First-principles data

| crystal | symmetry | case | theory | result |
|---|---|---|---|---|
| Ag3Mg2TaO6 | P6322 | - | r2SCAN meta-GGA | total magnetic moment per atom 0.0 μB/atom |
| tetragonal ordered Cs$_{0.5}$Rb$_{0.5}$F | P4/mmm | - | BEEF-vdW | formation energy -2.8 eV/atom |
| SnS:Na ([Na] = 10^20 cm⁻³, growth temperature 700 °C, anion share 1) | - | - | VASP (PBEsol with hybrid band edges) | log10 p (cm^-3) 20.08; log10 dopant solubility [cm^-3] 20.55; chemical potential excess over saturation -0.258 eV |
| cubic PdCs$_2$F$_6$ | Fm$\bar{3}$m | H interstitial ($\mathrm{H_{i}}$) | the study of a defect (r2SCAN+rVV10, against HSE06's band edges) | ΔH$_f$ of the defect at E$_F$ = E$_{VBM}$ + E$_g$/2 in its most favorable growth limit 0.87 eV; formation energy of H_i⁺ at the VBM relative to H$_2$ gas -2.00 eV |
| tetragonal Ba$_5$Si$_3$ | I4/mcm | (112)-oriented surface | r2SCAN+rVV10 | work function φ 2.0 eV |
| trigonal ZnCuLaAs$_2$ | P3m1 | - | r2SCAN meta-GGA | shear modulus G 20.5 GPa; Young's modulus 56.6 GPa |
| orthorhombic MgSrGe | Pnma | - | r2SCAN meta-GGA | total magnetic moment per atom 0.0 μB/atom |
| AlAsO$_4$ with the LAU topology at 380 K and 3 bar | - | 5% Cl$_2$ in N$_2$, evacuated to 0.02 bar | VASP (PBE-TS) | uptake difference q$_{ads}$ − q$_{des}$ 0.332 mmol/g |
| YPaRu2 | Fm-3m | (110) surface | r2SCAN meta-GGA | surface energy per unit area 1.2 J m-2 |
| ZnSe:As ([As] = 10^17 cm⁻³, growth temperature 800 °C, anion share 0.5) | - | - | VASP (PBEsol with hybrid band edges) | log10 p (cm^-3) 10.65; log10 dopant solubility [cm^-3] 16.30; chemical potential excess over saturation 0.182 eV |
| cubic SnHfRh$_2$ | Fm$\bar{3}$m | - | r2SCAN meta-GGA | formation energy -0.8 eV/atom |
| NaLi2BaH5 | P4/mmm | - | r2SCAN meta-GGA | total magnetic moment per atom 0.0 μB/atom |
| tetragonal Au$_2$SrGe$_2$ | I4/mmm | (112)-oriented surface | GGA-PBE | surface energy per unit area 0.6 J m-2 |
| tetragonal Ga$_5$CuSe$_8$ | P$\bar{4}$2m | - | HSE06 hybrid DFT | calculated direct band gap 1.63 eV |
| orthorhombic indium oxychloride (InOCl) | Pmmn | - | r2SCAN meta-GGA | m$_h$* along the heaviest direction 25.82 m0; splitting between the top two valence bands at the VBM 0.00 eV; smallest vertical gap to the next band up among states near the conduction band edge 2.50 eV; closest approach in energy of the top valence band to the next lower band around the VBM 0.00 eV |
| TlZr$_3$N$_2$ | P6$_3$/mmc, no. 194 | - | r2SCAN+rVV10 | volume per atom 16 A^3/atom |
| orthorhombic Cu$_2$ThAs$_2$ | Pnma | spin polarization neglected | r2SCAN+rVV10 | volume per atom 19 A^3/atom |
| BaCu2S2 | Pnma | - | r2SCAN meta-GGA | total magnetic moment per atom 0.0 μB/atom |
| monoclinic magnesium dimolybdate (MgMo$_2$O$_7$) | P2$_1$/c | - | r2SCAN meta-GGA | self-trapping energy of the electron polaron 0.58 eV; self-trapped electron level depth 1.51 eV; depth of the small electron polaron state localised on molybdenum 1.51 eV |
| La3CuSiS7 | P63 | - | r2SCAN meta-GGA | volume per atom 23 A^3/atom |
| Al on Al(100) at +2% strain, at 146 K and 0.5 ML/s | - | - | PBE hop and exchange barriers with kinetic Monte Carlo | atoms exchanged into the seed 0.0 % |
| −1% strained Si surface made up of bridged H-Si-O-Si-H dimers | - | - | GGA-PBE | strain plus steric repulsion energy 0.20 eV per dimer |
| monoclinic BeSr$_2$Br$_6$ | C2 | - | r2SCAN+rVV10 | total magnetic moment per atom 0.0 μB/atom |
| CFI$_3$ model | - | - | Our DFT code (PBE-D3) | magnitude of the lattice energy 85.3 kJ/mol; molar volume V$_m$ 96.4 cm³/mol |